First-principles data

Crystal, Symmetry, Functional, Formation energy from the elements [eV/atom]
Ba1 Bi2 S1 Sr3, I4mm, r²SCAN+SOC, -1.5